{"compound": "Bi7Ta3O18", "space_group": "C2/m", "method": "r2SCAN shifted to the HSE06 gap + SOC", "direct absorption edge (α = 1 μm⁻¹) [eV]": 3.60, "theoretical absorption onset relative to the band gap [eV]": 0.36, "direct absorption edge (α = 10 μm⁻¹) [eV]": 4.03, "direct contribution to the absorption coefficient at 589 nm [per μm]": 0.00, "theoretical maximum power conversion efficiency of a 0.5 μm thick solar cell from direct absorption [%]": 0.9}
{"compound": "VO2F", "space_group": "Cc", "method": "r2SCAN shifted to the HSE06 gap", "direct absorption edge (α = 1 μm⁻¹) [eV]": 3.05, "theoretical absorption onset relative to the band gap [eV]": 0.13, "direct absorption edge (α = 10 μm⁻¹) [eV]": 3.10, "direct contribution to the absorption coefficient at 589 nm [per μm]": 0.00, "theoretical maximum power conversion efficiency of a 0.5 μm thick solar cell from direct absorption [%]": 3.9}
{"compound": "KCo(HCO2)3", "space_group": "P6_322", "method": "r2SCAN+U shifted to the HSE06 gap", "direct absorption edge (α = 1 μm⁻¹) [eV]": 4.94, "theoretical absorption onset relative to the band gap [eV]": 0.03, "direct absorption edge (α = 10 μm⁻¹) [eV]": 6.07, "direct contribution to the absorption coefficient at 589 nm [per μm]": 0.00, "theoretical maximum power conversion efficiency of a 0.5 μm thick solar cell from direct absorption [%]": 0.0}
{"compound": "C2H6AlCl3Te", "space_group": "Pbcm", "method": "r2SCAN+rVV10 shifted to the HSE06 gap", "direct absorption edge (α = 1 μm⁻¹) [eV]": 5.13, "theoretical absorption onset relative to the band gap [eV]": 0.17, "direct absorption edge (α = 10 μm⁻¹) [eV]": 6.00, "direct contribution to the absorption coefficient at 589 nm [per μm]": 0.00, "theoretical maximum power conversion efficiency of a 0.5 μm thick solar cell from direct absorption [%]": 0.0}
{"compound": "LaAg3F6", "space_group": "P21/c", "method": "r2SCAN shifted to the HSE06 gap", "direct absorption edge (α = 1 μm⁻¹) [eV]": 3.86, "theoretical absorption onset relative to the band gap [eV]": 0.69, "direct absorption edge (α = 10 μm⁻¹) [eV]": 4.70, "direct contribution to the absorption coefficient at 589 nm [per μm]": 0.00, "theoretical maximum power conversion efficiency of a 0.5 μm thick solar cell from direct absorption [%]": 0.5}
{"compound": "K2Cu2MgCl6", "space_group": "C2/m", "method": "r2SCAN+rVV10 shifted to the HSE06 gap", "direct absorption edge (α = 1 μm⁻¹) [eV]": 3.98, "theoretical absorption onset relative to the band gap [eV]": 0.23, "direct absorption edge (α = 10 μm⁻¹) [eV]": 4.93, "direct contribution to the absorption coefficient at 589 nm [per μm]": 0.00, "theoretical maximum power conversion efficiency of a 0.5 μm thick solar cell from direct absorption [%]": 0.1}
{"compound": "Li5NpO6", "space_group": "C2/m", "method": "r2SCAN shifted to the HSE06 gap", "direct absorption edge (α = 1 μm⁻¹) [eV]": 3.03, "theoretical absorption onset relative to the band gap [eV]": 0.08, "direct absorption edge (α = 10 μm⁻¹) [eV]": 4.13, "direct contribution to the absorption coefficient at 589 nm [per μm]": 0.00, "theoretical maximum power conversion efficiency of a 0.5 μm thick solar cell from direct absorption [%]": 3.9}
{"compound": "yttrium cadmium fluoride (Y2CdF8)", "space_group": "C2/m", "method": "r2SCAN shifted to the HSE06 gap", "direct absorption edge (α = 1 μm⁻¹) [eV]": 7.64, "theoretical absorption onset relative to the band gap [eV]": 0.16, "direct absorption edge (α = 10 μm⁻¹) [eV]": 8.30, "direct contribution to the absorption coefficient at 589 nm [per μm]": 0.00, "theoretical maximum power conversion efficiency of a 0.5 μm thick solar cell from direct absorption [%]": 0.0}
{"compound": "Pb2BrCl3", "space_group": "P3m1", "method": "r2SCAN+rVV10 shifted to the HSE06 gap", "direct absorption edge (α = 1 μm⁻¹) [eV]": 4.12, "theoretical absorption onset relative to the band gap [eV]": 0.50, "direct absorption edge (α = 10 μm⁻¹) [eV]": 4.64, "direct contribution to the absorption coefficient at 589 nm [per μm]": 0.00, "theoretical maximum power conversion efficiency of a 0.5 μm thick solar cell from direct absorption [%]": 0.2}
{"compound": "Cs4GeO4", "space_group": "P-1", "method": "r2SCAN shifted to the HSE06 gap", "direct absorption edge (α = 1 μm⁻¹) [eV]": 4.24, "theoretical absorption onset relative to the band gap [eV]": 0.51, "direct absorption edge (α = 10 μm⁻¹) [eV]": 5.51, "direct contribution to the absorption coefficient at 589 nm [per μm]": 0.00, "theoretical maximum power conversion efficiency of a 0.5 μm thick solar cell from direct absorption [%]": 0.0}
{"compound": "radium titanium oxide (Ra3Ti2O7)", "space_group": "I4/mmm", "method": "r2SCAN shifted to the HSE06 gap", "direct absorption edge (α = 1 μm⁻¹) [eV]": 3.31, "theoretical absorption onset relative to the band gap [eV]": 0.06, "direct absorption edge (α = 10 μm⁻¹) [eV]": 3.99, "direct contribution to the absorption coefficient at 589 nm [per μm]": 0.00, "theoretical maximum power conversion efficiency of a 0.5 μm thick solar cell from direct absorption [%]": 1.7}
{"compound": "CaCo(SeO4)2", "space_group": "R-3", "method": "r2SCAN+U shifted to the HSE06 gap", "direct absorption edge (α = 1 μm⁻¹) [eV]": 5.14, "theoretical absorption onset relative to the band gap [eV]": 0.95, "direct absorption edge (α = 10 μm⁻¹) [eV]": 5.72, "direct contribution to the absorption coefficient at 589 nm [per μm]": 0.00, "theoretical maximum power conversion efficiency of a 0.5 μm thick solar cell from direct absorption [%]": 0.0}
{"compound": "Na2TiO2S", "space_group": "C2/c", "method": "r2SCAN shifted to the HSE06 gap", "direct absorption edge (α = 1 μm⁻¹) [eV]": 4.16, "theoretical absorption onset relative to the band gap [eV]": 0.27, "direct absorption edge (α = 10 μm⁻¹) [eV]": 4.33, "direct contribution to the absorption coefficient at 589 nm [per μm]": 0.00, "theoretical maximum power conversion efficiency of a 0.5 μm thick solar cell from direct absorption [%]": 0.0}
{"compound": "potassium thorium sulfide (K2ThS3)", "space_group": "C2/m", "method": "r2SCAN+rVV10 shifted to the HSE06 gap", "direct absorption edge (α = 1 μm⁻¹) [eV]": 4.14, "theoretical absorption onset relative to the band gap [eV]": 0.17, "direct absorption edge (α = 10 μm⁻¹) [eV]": 4.28, "direct contribution to the absorption coefficient at 589 nm [per μm]": 0.00, "theoretical maximum power conversion efficiency of a 0.5 μm thick solar cell from direct absorption [%]": 0.0}
{"compound": "Y9AlSi3S21", "space_group": "R3", "method": "r2SCAN shifted to the HSE06 gap", "direct absorption edge (α = 1 μm⁻¹) [eV]": 3.49, "theoretical absorption onset relative to the band gap [eV]": 0.36, "direct absorption edge (α = 10 μm⁻¹) [eV]": 3.91, "direct contribution to the absorption coefficient at 589 nm [per μm]": 0.00, "theoretical maximum power conversion efficiency of a 0.5 μm thick solar cell from direct absorption [%]": 1.5}
{"compound": "C14H10Cl2N2", "space_group": "P2_1/c", "method": "r2SCAN+rVV10 shifted to the HSE06 gap", "direct absorption edge (α = 1 μm⁻¹) [eV]": 3.21, "theoretical absorption onset relative to the band gap [eV]": 0.16, "direct absorption edge (α = 10 μm⁻¹) [eV]": 3.21, "direct contribution to the absorption coefficient at 589 nm [per μm]": 0.00, "theoretical maximum power conversion efficiency of a 0.5 μm thick solar cell from direct absorption [%]": 2.4}
{"compound": "RbLi2SeCl", "space_group": "I4mm", "method": "r2SCAN+rVV10 shifted to the HSE06 gap", "direct absorption edge (α = 1 μm⁻¹) [eV]": 4.10, "theoretical absorption onset relative to the band gap [eV]": 0.20, "direct absorption edge (α = 10 μm⁻¹) [eV]": 5.48, "direct contribution to the absorption coefficient at 589 nm [per μm]": 0.00, "theoretical maximum power conversion efficiency of a 0.5 μm thick solar cell from direct absorption [%]": 0.0}
{"compound": "MnNbOF5·4H2O", "space_group": "P21", "method": "r2SCAN+U+rVV10 shifted to the HSE06 gap", "direct absorption edge (α = 1 μm⁻¹) [eV]": 3.60, "theoretical absorption onset relative to the band gap [eV]": 0.03, "direct absorption edge (α = 10 μm⁻¹) [eV]": 4.50, "direct contribution to the absorption coefficient at 589 nm [per μm]": 0.00, "theoretical maximum power conversion efficiency of a 0.5 μm thick solar cell from direct absorption [%]": 0.3}
{"compound": "Cs4UCl7", "space_group": "C2/m", "method": "r2SCAN+U shifted to the HSE06 gap", "direct absorption edge (α = 1 μm⁻¹) [eV]": 2.83, "theoretical absorption onset relative to the band gap [eV]": 0.00, "direct absorption edge (α = 10 μm⁻¹) [eV]": 6.41, "direct contribution to the absorption coefficient at 589 nm [per μm]": 0.00, "theoretical maximum power conversion efficiency of a 0.5 μm thick solar cell from direct absorption [%]": 5.9}
{"compound": "YbTaO4", "space_group": "P2/c", "method": "r2SCAN shifted to the HSE06 gap", "direct absorption edge (α = 1 μm⁻¹) [eV]": 4.63, "theoretical absorption onset relative to the band gap [eV]": 0.01, "direct absorption edge (α = 10 μm⁻¹) [eV]": 5.39, "direct contribution to the absorption coefficient at 589 nm [per μm]": 0.00, "theoretical maximum power conversion efficiency of a 0.5 μm thick solar cell from direct absorption [%]": 0.0}
{"compound": "Sc3O3(PO4)", "space_group": "R3m", "method": "r2SCAN shifted to the HSE06 gap", "direct absorption edge (α = 1 μm⁻¹) [eV]": 6.91, "theoretical absorption onset relative to the band gap [eV]": 0.28, "direct absorption edge (α = 10 μm⁻¹) [eV]": 7.05, "direct contribution to the absorption coefficient at 589 nm [per μm]": 0.00, "theoretical maximum power conversion efficiency of a 0.5 μm thick solar cell from direct absorption [%]": 0.0}
{"compound": "SiO2", "space_group": "Imma", "method": "r2SCAN shifted to the HSE06 gap", "direct absorption edge (α = 1 μm⁻¹) [eV]": 9.13, "theoretical absorption onset relative to the band gap [eV]": 1.96, "direct absorption edge (α = 10 μm⁻¹) [eV]": 9.50, "direct contribution to the absorption coefficient at 589 nm [per μm]": 0.00, "theoretical maximum power conversion efficiency of a 0.5 μm thick solar cell from direct absorption [%]": 0.0}
{"compound": "C16H24N6O6S2", "space_group": "P-1", "method": "r2SCAN+rVV10 shifted to the HSE06 gap", "direct absorption edge (α = 1 μm⁻¹) [eV]": 5.17, "theoretical absorption onset relative to the band gap [eV]": 0.13, "direct absorption edge (α = 10 μm⁻¹) [eV]": 5.17, "direct contribution to the absorption coefficient at 589 nm [per μm]": 0.00, "theoretical maximum power conversion efficiency of a 0.5 μm thick solar cell from direct absorption [%]": 0.0}
{"compound": "magnesium iron vanadium oxide (Mg14FeVO16)", "space_group": "P4/mmm", "method": "r2SCAN+U shifted to the HSE06 gap", "direct absorption edge (α = 1 μm⁻¹) [eV]": 5.21, "theoretical absorption onset relative to the band gap [eV]": 2.16, "direct absorption edge (α = 10 μm⁻¹) [eV]": 5.31, "direct contribution to the absorption coefficient at 589 nm [per μm]": 0.00, "theoretical maximum power conversion efficiency of a 0.5 μm thick solar cell from direct absorption [%]": 0.1}
{"compound": "rubidium thallium bromide (RbTl5Br6)", "space_group": "C2/m", "method": "r2SCAN+rVV10 shifted to the HSE06 gap", "direct absorption edge (α = 1 μm⁻¹) [eV]": 3.29, "theoretical absorption onset relative to the band gap [eV]": 0.05, "direct absorption edge (α = 10 μm⁻¹) [eV]": 3.94, "direct contribution to the absorption coefficient at 589 nm [per μm]": 0.00, "theoretical maximum power conversion efficiency of a 0.5 μm thick solar cell from direct absorption [%]": 2.3}
{"compound": "CsCO3", "space_group": "P2_1/c", "method": "r2SCAN shifted to the HSE06 gap", "direct absorption edge (α = 1 μm⁻¹) [eV]": 6.53, "theoretical absorption onset relative to the band gap [eV]": 0.03, "direct absorption edge (α = 10 μm⁻¹) [eV]": 6.55, "direct contribution to the absorption coefficient at 589 nm [per μm]": 0.00, "theoretical maximum power conversion efficiency of a 0.5 μm thick solar cell from direct absorption [%]": 0.0}
{"compound": "iron gold fluoride (FeAuF6)", "space_group": "R-3", "method": "r2SCAN+U shifted to the HSE06 gap", "direct absorption edge (α = 1 μm⁻¹) [eV]": 3.76, "theoretical absorption onset relative to the band gap [eV]": 1.08, "direct absorption edge (α = 10 μm⁻¹) [eV]": 3.99, "direct contribution to the absorption coefficient at 589 nm [per μm]": 0.00, "theoretical maximum power conversion efficiency of a 0.5 μm thick solar cell from direct absorption [%]": 0.3}
{"compound": "AsO2", "space_group": "Pnma", "method": "r2SCAN+rVV10 shifted to the HSE06 gap", "direct absorption edge (α = 1 μm⁻¹) [eV]": 5.77, "theoretical absorption onset relative to the band gap [eV]": 0.23, "direct absorption edge (α = 10 μm⁻¹) [eV]": 5.95, "direct contribution to the absorption coefficient at 589 nm [per μm]": 0.00, "theoretical maximum power conversion efficiency of a 0.5 μm thick solar cell from direct absorption [%]": 0.0}
{"compound": "Li2GeVO5", "space_group": "P4/nmm", "method": "r2SCAN+U shifted to the HSE06 gap", "direct absorption edge (α = 1 μm⁻¹) [eV]": 4.09, "theoretical absorption onset relative to the band gap [eV]": 0.35, "direct absorption edge (α = 10 μm⁻¹) [eV]": 6.29, "direct contribution to the absorption coefficient at 589 nm [per μm]": 0.00, "theoretical maximum power conversion efficiency of a 0.5 μm thick solar cell from direct absorption [%]": 0.1}
{"compound": "KOsCl2F6", "space_group": "Pmmn", "method": "r2SCAN+rVV10 shifted to the HSE06 gap", "direct absorption edge (α = 1 μm⁻¹) [eV]": 3.81, "theoretical absorption onset relative to the band gap [eV]": 0.11, "direct absorption edge (α = 10 μm⁻¹) [eV]": 6.35, "direct contribution to the absorption coefficient at 589 nm [per μm]": 0.00, "theoretical maximum power conversion efficiency of a 0.5 μm thick solar cell from direct absorption [%]": 0.2}
{"compound": "nickel cobalt chloride (NiCoCl4)", "space_group": "P2/m", "method": "r2SCAN+U+rVV10 shifted to the HSE06 gap", "direct absorption edge (α = 1 μm⁻¹) [eV]": 4.50, "theoretical absorption onset relative to the band gap [eV]": 0.35, "direct absorption edge (α = 10 μm⁻¹) [eV]": 4.70, "direct contribution to the absorption coefficient at 589 nm [per μm]": 0.00, "theoretical maximum power conversion efficiency of a 0.5 μm thick solar cell from direct absorption [%]": 0.0}
{"compound": "C6H14Cl4N4", "space_group": "Pnnm", "method": "r2SCAN+rVV10 shifted to the HSE06 gap", "direct absorption edge (α = 1 μm⁻¹) [eV]": 4.98, "theoretical absorption onset relative to the band gap [eV]": 0.02, "direct absorption edge (α = 10 μm⁻¹) [eV]": 5.15, "direct contribution to the absorption coefficient at 589 nm [per μm]": 0.00, "theoretical maximum power conversion efficiency of a 0.5 μm thick solar cell from direct absorption [%]": 0.0}